- amorphous SiO2 with 4.1 OH/nm², band of the symmetric Si-O stretch of OH bonded to Si (mixed with the Si-O stretch of OH bonded to Si; one mode per cell), simulation cell of 1.5 nm²: r²SCAN+rVV10 (remark: such values missed their lab check in r2SCAN+rVV10; one small patch, and a learned potential made the glass) harmonic normal-mode frequency 904 cm⁻¹
- wurtzite AlN, lithium–sulfur defect pair (LiAl–SN), charge +2, spin 3/2, about C3v symmetry, nucleus: Al with 4 N at 1.85 to 1.94 Å and 1 Li at 2.58 Å, 1.94 Å from the atom with the most spin, mean of 3 alike: HSE06 (remark: the ground state is unsure) ²⁷Al quadrupolar coupling constant 8.70 MHz, EFG asymmetry (Vxx − Vyy)/Vzz 0.50, local spin population from Voronoi analysis 0.005 electrons, s contribution to the site's PAW-sphere spin magnetisation -0.002 electrons, p-orbital spin population in the atom's PAW sphere -0.001 electrons, d-projected spin magnetization within the atom's PAW sphere 0.005 electrons